First-principles data

With rVV10, we obtain for a 2D sheet of triclinic CuS2C2O6F6 (space group P-1) (2 ML) an ionization potential of 6.9 eV.
Calculations on the (100) surface of BaCrO4 (space group Pnma) (9.0 Å film) with HSEsol yield an ionization potential of 6.8 eV.
Calculations on a (101)-oriented surface of tetragonal Ba3Y2O6 (space group I4/mmm) (8.5 Å thick) with LDA yield an ionization potential of 4.1 eV.
Calculations on a neutral tellurium vacancy in a sheet of TeAsCl (36-atom supercell) with HISS (remark: doubtful) yield an ionization potential of 6.8 eV.
Calculations on a (100)-oriented surface of tetragonal Mg5Se4Te (space group I-4m2) (8.6 Å thick) with r²SCAN+D3(BJ) yield an ionization potential of 5.8 eV.
With SG4, we obtain for the (100) surface of RbLiWO4 (space group I-4) (5.8 Å film) an ionization potential of 6.0 eV.
Calculations on a (11-20)-oriented surface of trigonal UBi2O6 (space group P-3m1) (7.7 Å thick) with HSEsol yield an ionization potential of 6.1 eV.
Calculations on a (100)-oriented surface of tetragonal BeCN2 (space group I-4m2) (5.9 Å thick) with MGGAC yield an ionization potential of 6.5 eV.